DFT results

Calculations on Mg3OsO6 (No. 148) with HSE06 yield a computed VBM–CBM gap of 0.00 eV. Calculations on Ca2YbAsCl3 (No. 123) with HSE06 yield a computed VBM–CBM gap of 1.80 eV.